Calculated properties

gas-phase dissociation SiF(NMe2)3⁺ → SiF(NMe2)2 + NMe2⁺ (rearranged) | ωB97M-V//ωB97X-D3(BJ) (remark: not checked against measurements) | energy of dissociation at 0 K 2.57 eV
a single Mn adatom on Rh(111) under 3% of biaxial compression | r²SCAN+rVV10 (remark: this method missed its lab check on metal adatoms; the slab's magnetism may be an artefact) | adatom binding energy relative to the free atom (negative = bound) -3.654 eV
thermal ALD of CoSi₂ on Co/Si-terminated CoSi₂(110) using CoCl₂(tmeda) followed by SiH₄, doses: 10 Pa for 2 s then 100 Pa for 10 s, with 5 s purges, tmeda: tetramethylethylenediamine | a mean-field microkinetic model on optB88-vdW//rev-vdW-DF2 (worse than guessing on published processes) (remark: this model missed its lab check; growth from the precursor alone may be false; the model has no sink for the precursor's carbon, so any that stays limits growth; no sign that the precursor is stable; some by-products' volatility is assumed; saturation is unsure, as dense layers rebuild the surface; a dose's limit may be the assumed depth at some temperatures) | top of the ALD temperature window over a 50 to 400 °C sweep 325 °C
Pca2_1 Hf₀.₅Zr₀.₅O₂(111) ferroelectric capacitor with Rh(111) electrodes under short-circuit boundary conditions, 6 cation planes thick, ordered alloy, fcc Rh strained to fit the film, abrupt single-domain model, polarization counted from cubic fluorite, with 1/2 N added for each outermost cation at its top interface | TASK on r²SCAN+rVV10 geometries (remark: not checked against measurements; such voltages were far off in lab checks, mostly with the wrong sign) | built-in potential Vbi (n-type Schottky barrier at the top electrode minus that at the bottom, at D = 0) 0.42 V